Calculations on the oxygen interstitial (O_i) in hexagonal Ti2AlC (space group P63/mmc) (energetically preferred site, O with 3 Al and 2 Ti neighbors, referenced to O2 gas) with r2SCAN+rVV10 on rescaled r2SCAN geometries (remark: not checked against measurements) yield a solution energy E_sol excluding zero-point energy of -4.17 eV and a ZPE-corrected solution energy (ZPE from r2SCAN) of -4.15 eV. Calculations on one HCl molecule in organosilicate glass (SiCOH) with one methyl group to each Si (modelled as Si22C22O33H66) (at one cell's lowest site, centred 1.41 Å from the nearest atom of the undisturbed glass, closest contact H to O 1.78 Å) with rev-vdW-DF2 on r2SCAN+rVV10 geometries (remark: not checked against measurements; the glass is a bond-switching model) yield a gas insertion energy E_ins (w.r.t. the free gas, negative for binding) of -0.38 eV. Calculations on an added Mo atom in a-Zr2Al2O7 (charge state 0, averaged over the lowest-energy site in each cell) with DD-PBE0 on r2SCAN geometries (remark: not checked against measurements; a learned potential made the glass; an electronic state is unsure) yield a solution energy relative to an isolated Mo atom of -1.53 eV. Calculations on aluminum on the silicon site (AlSi) in tetragonal moly disilicide (space group I4/mmm) with r2SCAN (remark: not checked against measurements; may not be converged with the cell's size) yield a solution energy of Al relative to bulk Al and bulk Si of -0.02 eV. With DD-PBE0 on r2SCAN geometries, we obtain for an interstitial ruthenium impurity in amorphous hydrogenated silicon-rich nitride (SiN:H, 13% H) (charge state 0, averaged over the lowest-energy site in each cell) (remark: not checked against measurements; the glass is a bond-switching model) a solution energy relative to an isolated Ru atom of -5.12 eV. Calculations on an extra Mo atom in amorphous fluorosilicate glass (SiOF) with 7% F (charge state q = +1, electron chemical potential at midgap, average over the cells' most stable sites) with r2SCAN+rVV10 on r2SCAN geometries (remark: not checked against measurements; the glass is a bond-switching model) yield a solution energy referenced to bulk Mo of 4.22 eV and a solution energy relative to an isolated Mo atom of -1.77 eV. With PBEsol on r2SCAN geometries, we obtain for silver on the titanium site (AgTi) in hexagonal titanium diboride (space group P6/mmm) (chemical-potential range limited by precipitation of the pure elements or by vacancies forming spontaneously, without other compounds as competing phases) (remark: not checked against measurements; may not be converged with the cell's size) an Ag impurity formation energy in the Ti-rich limit, referenced to bulk Ag of 6.82 eV and an Ag impurity formation energy in the B-rich limit, referenced to bulk Ag of 3.43 eV. With r2SCAN, we obtain for the aluminum interstitial (Al_i) in hexagonal molybdenum monophosphide (space group P-6m2) (remark: not checked against measurements) a solution energy of Al relative to bulk Al of 4.56 eV. Calculations on one CO molecule in organosilicate glass (SiCOH) with CH2 as a quarter of its bridges (modelled as Si32C16O48H32) (at one cell's lowest site, centred 3.26 Å from the nearest atom of the undisturbed glass, closest contact O to H 3.07 Å) with PBE0-D3(BJ) on r2SCAN+rVV10 geometries (remark: not checked against measurements; the glass is a bond-switching model) yield a gas insertion energy E_ins (w.r.t. the free gas, negative for binding) of -0.30 eV. Calculations on an added Al atom in a-CaMgSi2O6 (charge state 0, averaged over the lowest-energy site in each cell) with PBEsol on r2SCAN geometries (remark: not checked against measurements; a learned potential made the glass; charge or spin leaves the guest in some cells) yield a solution energy referenced to bulk Al of 0.77 eV and a solution energy relative to an isolated Al atom of -3.04 eV. Calculations on cobalt on the aluminum site (CoAl) in cubic ruthenium monoaluminide (space group Pm-3m) with optB86b-vdW on r2SCAN geometries (remark: not checked against measurements) yield a solution energy of Co relative to bulk Co and bulk Al of 2.00 eV. With PBEsol on r2SCAN geometries, we obtain for an extra La atom in amorphous silicon oxycarbide with 9% C and no H (charge +1, Fermi level at mid-gap, mean over cells' lowest sites) (remark: not checked against measurements; the glass is a bond-switching model) a solution energy referenced to bulk La of -1.80 eV and a solution energy relative to an isolated La atom of -6.55 eV.